Simulation summary

| crystal | theory | remark | result |
|---|---|---|---|
| Au on In2AsP(001) | r2SCAN with HSE06 band edges | this method failed a lab check: a barrier's change between two contacts on one III–V crystal; this method failed a lab check: a barrier's change between two nitrides or other such compounds on Si or Ge | electron barrier 0.0593 eV; hole barrier 0.691 eV |
| Zn0.6875Cd0.3125Se/Zn0.25Mg0.75S0.375Se0.625 on Zn0.75Cd0.25Se(001) | HSE06 + SOC | - | electron barrier from the first layer into the second 0.620 eV; hole barrier from the first layer into the second 0.834 eV; theoretical first layer's gap 1.91 eV; theoretical second layer's gap 3.36 eV |